At the r2SCAN meta-GGA level, a-In-Sn-O (In:Sn = 5:1) containing an H_i defect (N = 155 atoms, sample 1) (remark: a learned potential made the glass; the activation energy is too high, to judge by measurements on In-Ga-Zn oxides) shows a long-range E_m from the lowest-energy site in the +1 charge state of 1.28 eV.

At the HSE06 (relaxed in HSE06) level, interstitial H in amorphous In-Ga-Mg oxide (In:Ga:Mg = 1:1:1) (154-atom sample no. 3) (remark: a learned potential made the glass; the activation energy is too high, to judge by measurements on In-Ga-Zn oxides) shows a long-range E_m from the lowest-energy site in the +1 charge state of 1.50 eV.

According to HSE06 hybrid DFT, interstitial H in amorphous In-Ga-Zn oxide (In:Ga:Zn = 10:1:1) (177-atom sample no. 6) (remark: a learned potential made the glass; the activation energy is too high, to judge by measurements) has a long-range E_m from the lowest-energy site in the +1 charge state of 1.27 eV.

At the r2SCAN meta-GGA level, interstitial H in amorphous In-Ga-Zn oxide (In:Ga:Zn = 1:3:2) (168-atom sample no. 3) (remark: a learned potential made the glass; the activation energy is too high, to judge by measurements) shows a long-range E_m from the lowest-energy site in the +1 charge state of 1.54 eV.

According to HISS, interstitial H in amorphous In-Si oxide (In:Si = 14:1) (152-atom sample no. 4) (remark: a learned potential made the glass; the activation energy is too high, to judge by measurements on In-Ga-Zn oxides) has a long-range E_m from the lowest-energy site in the +1 charge state of 1.09 eV.

At the HISS level, H interstitial in 1:3:6 (In:Ga:Zn) amorphous In-Ga-Zn oxide (N = 154 atoms, sample 7) (remark: a learned potential made the glass; the activation energy is too high, to judge by measurements) shows a long-range E_m from the lowest-energy site in the +1 charge state of 1.19 eV.

According to HSE06 hybrid DFT, a-Ga-Zn-O (Ga:Zn = 1:2) containing an H_i defect (N = 156 atoms, sample 6) (remark: a learned potential made the glass; the activation energy is too high, to judge by measurements) has a long-range E_m from the lowest-energy site in the +1 charge state of 1.19 eV.